1. AcSn2Br7 (space group Pm): r²SCAN+rVV10 density 5.38 g/cm³, energy relative to competing phases 27 meV/atom, atomization energy per atom 3.54 eV/atom
2. BaPdAs2 (space group Cmcm): r2SCAN meta-GGA total magnetic moment per atom 0.00 μB per atom
3. hexagonal antiperovskite Ba3SbN (space group P63/mmc): DFT (PBE) total magnetic moment per atom 0.00 μB per atom
4. MnTe2 (space group R-3m): r2SCAN meta-GGA total magnetic moment per atom 1.03 μB per atom
5. NaCuSe (space group P6_3mc): r2SCAN meta-GGA ΔE_f -0.67 eV/atom
6. Pb3SiO5 (space group R3): r²SCAN+rVV10 ΔE_f -1.85 eV/atom
7. Mn3SeS2 (space group P-62m): r2SCAN meta-GGA density 4.75 g/cm³, energy relative to competing phases 34 meV/atom, atomization energy per atom 4.05 eV/atom
8. BaSrNiPoO6 (space group I-4), transition: Néel: r²SCAN+U fit to orders, Monte Carlo Néel temperature T_N from a fit to the energies of magnetic orderings 120 K
9. GdOI (space group Pmmn): r²SCAN+rVV10 volume per atom 27.5 A^3/atom
10. TlCuSb2Te4 (space group Cmc2_1): r²SCAN+rVV10 energy relative to competing phases 37 meV/atom
11. YCo6 (space group I4/mmm): r2SCAN meta-GGA maximum local magnetic moment 1.95 μ_B, magnetization 1.27 T, spin polarization ratio at the Fermi energy (absolute value) 64 %, energy advantage of parallel spin alignment over the best alternative arrangement 116 meV per magnetic atom
12. Cs6Cd2O5 (space group C2/m): r²SCAN+rVV10 density 5.26 g/cm³, energy relative to competing phases 28 meV/atom, atomization energy per atom 2.92 eV/atom